Computed values

aluminium nitride, substitutional Ge on the Al site (GeAl), defects of charge +1 at 1×10²⁰ cm⁻³, no scattering by free electrons or holes, mean over crystal directions by PBEsol (partly with r2SCAN force constants) + T-matrix and Boltzmann transport (remark: the same calculation in r2SCAN missed its lab check on dopants that give free carriers; the defect's scattering is probably a little low) -> relative lowering of the 300 K lattice thermal conductivity 45 %, Δ(1/κ) at 300 K 2.6 m K/kW
h-BN [P63/mmc], vacancy of N, at the measured lattice, charge 0, spin 1/2, about Cs symmetry, nucleus: B with 2 N at 1.46 to 1.48 Å, 2.42 Å from the atom with the most spin, mean of 2 alike by DD-PBE0 on HSE06 geometries -> isotropic component of the boron-11 hyperfine interaction 47.5 MHz, dipolar hyperfine coupling T of ¹¹B (A∥ = a_iso + 2T) 11.5 MHz, e²qQ/h for ¹¹B 2.77 MHz, local spin population from Voronoi analysis 0.180 electrons
S at the asymmetric 104° grain boundary (2 -3 5)/(-1 0 -1) in MnP-type NiSi, lowest-energy configuration found, 3.16 solute atoms/nm² by PBEsol + Landauer transport (remark: the same calculation in r2SCAN missed its lab check on pure metals' clean boundaries; the solute changed the boundary's structure; a lower structure may exist; may not be converged) -> solute contribution to the specific grain boundary resistance 0.29 fΩ m², specific resistance (resistance × area) 2.14 fΩ m², mean electron reflectivity seen from the (2 -3 5) grain 54.7 %, mean electron reflectivity seen from the (-1 0 -1) grain 58.2 %, area-normalized Landauer conductance 0.2642 ×10¹⁵ S/m²
gaseous Mo(MeCp)(CO)2⁺, triplet, cation of: dicarbonyl(methylcyclopentadienyl)molybdenum by PBE0-D3(BJ)//ωB97X-D3(BJ) (remark: the singlet is spin-contaminated, so the true gap may differ much; a ground state's spin is unsure) -> electronic energy of the singlet state with respect to the triplet state 0.04 eV
gas-phase reaction Zr(OMe)3(OtBu) → Zr(OMe)3 + OtBu by CCSD(T)//PBE0-D3(BJ) (remark: not checked against measurements) -> BDE at 298 K 486.3 kJ mol⁻¹
a C dangling bond (backed by three Si) near the interface of SiO2 on 4H-SiC(11-20), 0.8 Å into the 4H-SiC from interface 1, total charge 0, reaction: C• + H2 → C-H + H by r2SCAN+rVV10 + transition-state theory with a kT/h prefactor (remark: one path at one site in one model; the same calculation in HSE06 missed its lab check) -> lg(k_f/s⁻¹), ZPE-corrected, at 125 °C 10.1, lg(k_f/s⁻¹), ZPE-corrected, at 400 °C 11.5, log10 of the ZPE-corrected reverse rate constant in s⁻¹ at 125 °C 9.1, log10 of the ZPE-corrected reverse rate constant in s⁻¹ at 400 °C 10.9
α-quartz SiO2(0001) surface at a geminal hydroxyl coverage of 9.7 nm⁻², O atom (bonded to O and Si of the surface) of reacted atomic O (turned into HO2 (with OH from the slab, on Si)), adsorbed at a surface density of 0.70 × 10¹⁴ per cm² by PBEsol ΔSCF on r2SCAN+rVV10 geometries (remark: not checked against measurements; other products may be lower; less sure, as electrons probably drifted into a level that the hole pulls down) -> ΔE_B(O 1s) relative to O bound to 2 H in H2O(g) -0.71 eV
clean (0001) facet of Ru, reaction HfCl4 → HfCl3* + Cl* at a full inhibitor layer of diethyl sulfide (bound by Et2S → C2H5S* + C2H5*; 2.5 per nm²), less one molecule per cell,, lateral cell area: 1.57 nm² by r2SCAN+rVV10 (remark: not checked against measurements; an unconfirmed saddle) -> ΔE_TS (vs. separated reactants) -2.67 eV, energy barrier with respect to the adsorbed state 0.24 eV, shift of the transition-state energy by the inhibitor, inhibited less uninhibited surface, each at its best site 0.15 eV
nitrogen incorporated in place of oxygen in an amorphous InGaZnO4 network quenched at 3 kelvin per picosecond, O site originally coordinated by Ga (1.87 Å), Zn (2.06 Å) and In (2.12 Å) by HSE06 (remark: a learned potential made the glass; not checked against measurements, and a related check on crystals missed; one site in one model) -> E(+/−) - E_VBM 1.42 eV
clean Cu(100) single-crystal surface, ordered monolayer of the carboxylic acid C13H26O2 (R-COOH → RCOO* + ½ H2, R = dodecyl), surface density 5.26 molecules per nm², 2 in each cell by rev-vdW-DF2 (remark: this kind of calculation missed its lab check; such changes were mostly too negative) -> WF shift vs. uncoated substrate -0.82 eV
beta-Ga2O3 [C2/m], Fe on Ga's site, charge +1, spin 2, on the Ga site with 6 O at a mean 2.00 Å, about C1 symmetry, nucleus: Ga with 4 O at 1.82 to 1.90 Å, 3.32 Å from the atom with the most spin by HSE06 (remark: the ground state is unsure; the isotropic part lacks core polarization) -> isotropic hf interaction constant a of ⁶⁹Ga 8.56 MHz, ⁶⁹Ga anisotropic hyperfine parameter b (A∥ = a + 2b) 0.86 MHz
cubic iridium [Fm-3m], unsupported (111) film with a thickness of 3.11 nm, made, 14 atomic planes, ordered array of 7.8 O adatoms per nm² on the upper surface, at 300 K, current flow in the [10-1] direction, resolved by projecting onto atom-centered spheres by r2SCAN -> relative contribution of atomic layer 12 from the top to the ballistic conductance 6.4 %, relative contribution of atomic layer 13 from the top to the ballistic conductance 7.9 %, relative contribution of atomic layer 14 from the top to the ballistic conductance 9.2 %
Ca-substituted wurtzite ZnO (8.33% cation-site substitution), (0001)-oriented film at -2% biaxial strain, single Zn44Ca4O48 special quasirandom structure, monodomain by r2SCAN+rVV10 (remark: not checked against measurements) -> elastic stiffness constant C11 199 GPa, elastic stiffness constant C12 133 GPa, elastic stiffness constant C13 124 GPa, elastic stiffness constant C33 230 GPa, elastic stiffness constant C44 29 GPa
an isolated pair of neutral Zn and Mo atoms, lowest electronic state found, spin-unrestricted by scalar-relativistic r2SCAN -> ⟨S²⟩ at 1.3 Å 2.07, ⟨S²⟩ at 1.4 Å 2.07, ⟨S²⟩ at 1.5 Å 6.06, ⟨S²⟩ at 1.6 Å 6.08, ⟨S²⟩ at 1.8 Å 12.01, ⟨S²⟩ at 2 Å 12.01
C_Se in free-standing monolayer 1T-HfSe2 by r2SCAN+rVV10 with spin–orbit coupling (remark: depends on the cell's size; a carrier spreads over the cell; such values missed their lab check) -> E(+/0) - E_VBM -0.83 eV, E_CBM - E(+/0) 1.61 eV, ε(+1/0) − E_vac -6.54 eV, E(0/2−) - E_VBM 0.33 eV, E_CBM - E(0/2−) 0.45 eV, ε(0/-2) − E_vac -5.39 eV
IrH(PF3)4* dissociation to Ir(PF3)4* + H* on Si-terminated IrSi(011) (cell axes ordered b < a < c) by RPBE//rev-vdW-DF2 (remark: the barrier may be too low, as DFT didn't follow the whole path) -> apparent activation energy relative to the gas-phase reactant 1.23 eV
uncovered (111) face of aluminum, O atom (bonded to 3 Al of the surface) of the adsorbed product of the step MoO2Cl2 → MoOCl2* + O*, adsorbed at a surface density of 0.91 × 10¹⁴ per cm² by r2SCAN on r2SCAN+rVV10 geometries (remark: the product may have lower forms) -> ground-state partial charge on O from Bader analysis -1.75 e, Bader atomic charge q(O) in the core-hole final state, hole charge counted -1.07 e, Bader electrons gained by the adsorbate upon core-hole creation (overestimates the charge transfer) 0.35
amorphous In-Ga oxide (In:Ga = 1:5), O atom (bonded to 1 In and 3 Ga; to 1 In and 2 Ga without the defect; 3.07 Å from the defect) at an O vacancy holding two H (charge +2; as one H on metal and a hydroxyl; the missing O was bonded to 3 Ga; nearest metals Ga at 2.0 Å, Ga at 2.2 Å, Ga at 2.6 Å, Ga at 3.2 Å and Ga at 3.4 Å) by HSE06 on r2SCAN geometries (remark: such values missed their lab check; a learned potential made the glass) -> C_Q(¹⁷O) 3.39 MHz
Al0.75Sc0.25N:Ti with compensating cation vacancies, layered hexagonal with the layers fixed flat, cation-site fractions 12.5% Ti and 4.17% vacant, 0 GPa, Al28Sc12Ti6N48 quasirandom supercell, single configuration by HSE06 on r2SCAN+rVV10 geometries (remark: not checked against measurements) -> valence band offset relative to the wurtzite phase (anion-aligned) 0.65 eV, conduction band edge position relative to the wurtzite conduction band edge, aligned at the anions -0.24 eV
HfBr4 adsorbed on Cl-terminated Si(100)-(2×1) with one Cl per dimer atom, coverage 0.85 per nm², reacted: split into HfClBr3 (with Cl from the surface, unbound) and Br (on Si), 1 Br-Hf bond opened by RPBE-D3//r2SCAN+rVV10 (remark: not checked against measurements; other products may be lower) -> E_ads for reactive adsorption from the gas phase (negative if exothermic) -0.41 eV
a-In-Zn-O (cation ratio In:Zn = 1:1), Zn atom (bonded to 4 O; 3.54 Å from the defect) at an O vacancy (charge 0; the missing O was bonded to 2 In and 1 Zn; nearest metals In at 1.7 Å, Zn at 1.7 Å, In at 1.8 Å, Zn at 3.4 Å and Zn at 3.5 Å) by HSE06 on r2SCAN geometries (remark: such values missed their lab check; a learned potential made the glass) -> nuclear quadrupole coupling constant C_Q of ⁶⁷Zn 22.8 MHz
a 5-atom Pt cluster on bare ZrN(100), unreacted with the surface by r2SCAN+rVV10 (remark: this method missed its lab check; a larger cell may hold a lower, longer shape) -> energy of the heaped or upright form less the flat-lying form 0.64 eV
an isolated pair of neutral Cd and Sb atoms, lowest electronic state found, spin-unrestricted by scalar-relativistic r2SCAN -> difference between the numbers of majority- and minority-spin electrons at 0.35 Å 3, difference between the numbers of majority- and minority-spin electrons at 0.4 Å 3, difference between the numbers of majority- and minority-spin electrons at 0.45 Å 3, difference between the numbers of majority- and minority-spin electrons at 0.6 Å 1, difference between the numbers of majority- and minority-spin electrons at 0.7 Å 1, difference between the numbers of majority- and minority-spin electrons at 0.8 Å 1
gas-phase dissociation Ru(allyl)Cl(CO)2⁻ → Ru(allyl)(CO)2 + Cl⁻ by ωB97M-V//ωB97X-D3(BJ) (remark: not checked against measurements) -> ΔE_diss(0 K) 1.45 eV